compound & system & functional & remark & result \\
\hline
a-InGaZnO (In:Ga:Zn = 1:2:1) & H atom (neighbours Ga at 1.63 Å (which has 3 O), In at 2.29 Å (4 O), In at 2.31 Å (5 O); nearest O at 2.56 and 2.62 Å) at an O vacancy holding one H (charge 0; as H on metal; the missing O was bonded to 2 In and 1 Ga; nearest metals Ga at 2.0 Å, In at 2.1 Å, In at 2.2 Å, In at 3.2 Å and Zn at 3.3 Å) & HSE06 on r2SCAN geometries & not checked against measurements; a learned potential made the glass; it may ionize in a larger cell; this form is never the stable one in HSE06 & isotropic part of the ¹H hyperfine tensor 35.2 MHz; ¹H hyperfine coupling tensor principal component (smallest in magnitude) 26.9 MHz; intermediate-magnitude principal value of the ¹H hyperfine tensor 27.2 MHz; principal ¹H hyperfine coupling constant of greatest magnitude 51.6 MHz \\
a-InGaZnO (In:Ga:Zn = 10:1:1) & H atom (neighbours Ga at 1.61 Å (which has 3 O); nearest O at 2.68 and 2.79 Å) at an O vacancy holding one H (charge 0; as H on metal; the missing O was bonded to 2 In and 1 Ga; nearest metals Ga at 2.1 Å, In at 2.4 Å, In at 2.8 Å, In at 3.2 Å and In at 3.5 Å) & HSE06 on r2SCAN geometries & not checked against measurements; a learned potential made the glass; it may ionize in a larger cell; this form is never the stable one in HSE06 & isotropic part of the ¹H hyperfine tensor 25.1 MHz; ¹H hyperfine coupling tensor principal component (smallest in magnitude) 23.3 MHz; intermediate-magnitude principal value of the ¹H hyperfine tensor 24.0 MHz; principal ¹H hyperfine coupling constant of greatest magnitude 28.0 MHz \\
amorphous InGaZnO$_{4}$ quenched at 3 K/ps & H atom (neighbours Zn at 1.57 Å (which has 3 O), Zn at 1.80 Å (3 O); nearest O at 2.19 and 2.84 Å) at an O vacancy holding one H (charge 0; as H on metal; the missing O was bonded to 2 In and 1 Zn; nearest metals In at 1.9 Å, In at 2.1 Å, Zn at 2.1 Å, Ga at 3.3 Å and Zn at 3.4 Å) & r2SCAN & not checked against measurements; a learned potential made the glass; it may ionize in a larger cell; this form is never the stable one in HSE06 & isotropic part of the ¹H hyperfine tensor 80.6 MHz; ¹H hyperfine coupling tensor principal component (smallest in magnitude) 76.5 MHz; intermediate-magnitude principal value of the ¹H hyperfine tensor 77.1 MHz; principal ¹H hyperfine coupling constant of greatest magnitude 88.1 MHz \\
amorphous oxide of In and Ga in the atomic ratio 1:5 & H that isn't a hydroxyl's at an O vacancy holding one H (charge 0; with one electron trapped on metals) & LAK on r2SCAN geometries & not checked against measurements; a learned potential made the glass; such forms are almost never the stable ones; some sites may ionize in a larger cell; some sites aren't minima in HSE06; some sites have a separate and much higher structure than the next lower charge's & mean isotropic hyperfine coupling constant of ¹H over the 9 sites bonded to 1 In and 1 Ga 38 MHz \\